First-principles data

According to GGA-PBEsol, the band of the O-H stretch of hydrogen-bonded OH bonded to Si (3 modes per cell) at the reacting site after the step O-H* + HfCl4 → O-HfCl3* + HCl on α-quartz SiO2(0001) (9.7 geminal silanols nm⁻²) (supercell cross-section 1.4 nm²) (remark: the product may have lower forms) has a bond length averaged over the stretching bonds of 1.005 angstrom.